First-principles data

D03 Fe3Ga (space group Fm-3m), (331) surface / r2SCAN / surface energy per unit area 2.01 J/m²
Zr₄AsTe₅ (space group No. 12), (001) slab / r2SCAN / work function 5.02 eV
BaLaGaO₄ (space group No. 19), (010) slab / r2SCAN / surface energy per unit area 1.08 J/m²
Ba11Cd8Bi14 (space group C2/m) / PBEsol / cell volume per atom 35.1 Å^3/atom
Sb₈Se₃S₉ (space group No. 2) / r2SCAN / r2SCAN-calculated ε_inf 12.04
TiSiO3 (space group C2/m) / r2SCAN+U+rVV10 / B_0 144 GPa
Ba2GdMoO6 (space group C2/m) / r2SCAN+U / maximum local magnetic moment 6.83 μ_B / spontaneous magnetization 0.00 T / energy of the lowest non-ferromagnetic order relative to the ferromagnetic state -9 meV per magnetic atom
spinel zinc indate / r2SCAN / LTC in the direction of easiest heat flow at 300 K from the phonon Boltzmann equation at the r2SCAN level 18.20 W m⁻¹ K⁻¹ / κ_L(isotopically pure)/κ_L(natural) − 1 (r2SCAN, 300 K) 1.09 %
Nd₄GaTe₃ (space group No. 13) / r2SCAN+rVV10 / width of the hyperbolic energy window 0.00 eV / chroma C* 8 / L* value 65 / CIELAB a* 1 / CIELAB yellow-blue coordinate b* 8 / lowest principal plasma energy 2.62 eV
GaAs₃O₆ (space group No. 36) / r2SCANh / low-frequency dielectric constant 10.2
K₂ZrTe₃ (space group No. 14) / r2SCAN / E_f -1.22 eV/atom
double perovskite Sr₂CaTeO₆ / PBEsol / magnetic moment 0.00 Bohr magnetons per atom
ZrCu3 (space group Pmmn) / r2SCAN / magnetic moment 0.00 Bohr magnetons per atom
MnAl₃ (space group No. 194) / r2SCAN+rVV10 / B_0 96 GPa
PtTiO₃ (space group No. 2) / r2SCAN+U / B_0 161 GPa
Y2B4C (space group Pbam) / r2SCAN / mass density 4.80 g/cm^3 / energy above the convex hull of competing phases 100 meV/atom / energy of cohesion 6.35 eV/atom / electronic density of states at the Fermi level N(E_F) 0.22 per eV per atom
Tb3RhGe3 (space group C2/m) / r2SCAN / B_0 95 GPa
Ti(CO₃)₂ (titanium(IV) carbonate) (space group No. 205) / evGW0 from r2SCAN / evGW0 direct band gap 4.99 eV
Cs₂KMoCl₆ (space group No. 225) / HSE06 / E_f -1.79 eV/atom
chalcopyrite cadmium silicon arsenide / HSEsol / high-frequency relative permittivity 10.68 / lowest optical phonon frequency ω_opt(Γ) 52 cm-1 / maximum zone-center phonon frequency with LO-TO splitting 417 cm-1; vs measured: electronic permittivity = 11.6 (in the basal plane)
Tb₂CTe (space group No. 166), temperature: 300 / r2SCAN (remark: without scattering by electrons; metallic, and in good metals electrons carry most of the heat; the lattice part leaves out scattering by electrons, so may be too high) / LTC in the direction of easiest heat flow at 300 K from the phonon Boltzmann equation at the r2SCAN level 5.82 W m⁻¹ K⁻¹ / mean κ_lat at 300 K with no phonon–isotope scattering (r2SCAN phonon BTE) 5.74 W m⁻¹ K⁻¹ / r2SCAN-BTE κ_l ∥ a at 300 K 5.53 W m⁻¹ K⁻¹ / b-axis lattice thermal conductivity at 300 K from the Boltzmann transport equation with r2SCAN 5.53 W m⁻¹ K⁻¹ / lattice thermal conductivity κ_L in the c direction at 300 K from the phonon BTE with the r2SCAN functional 5.82 W m⁻¹ K⁻¹
MgGeP₂ (magnesium germanium phosphide) (space group No. 122), (110) slab / r2SCAN / ionization potential (IP) 5.67 eV
Cr₂₃C₆ (space group No. 225) / r2SCAN / mass density 6.85 g/cm^3 / energy above the convex hull of competing phases 95 meV/atom / energy of cohesion 4.25 eV/atom / electronic density of states at the Fermi level N(E_F) 0.51 per eV per atom; vs measured: density = 6.946 g/cm³ (D8_4), cohesive energy = 5.02 eV per atom (cubic, atomization energy from thermochemical data at 298 K)
Sr₃LaFe₂Ta₂O₁₂ (space group No. 1) / r2SCAN / magnetic moment 0.00 Bohr magnetons per atom